{"compound": "non-crystalline InGaZnO4", "system": "O atom (bonded to 2 In, 1 Ga and 1 Zn; 3.08 Å from the defect) at an O vacancy (charge 0; the missing O was bonded to 1 In, 1 Ga and 1 Zn; nearest metals In at 1.4 Å, Ga at 1.6 Å, Zn at 2.3 Å, Zn at 2.8 Å and Zn at 3.0 Å)", "method": "DFT (r2SCAN)", "remark": "not checked against measurements; a learned potential made the glass; with the core hole its sign may differ", "ΔE_B(O 1s, initial state) with respect to the pristine-film O average [eV]": -0.01, "O 1s BE shift (initial state only, same atom, defective minus pristine) [eV]": -0.26}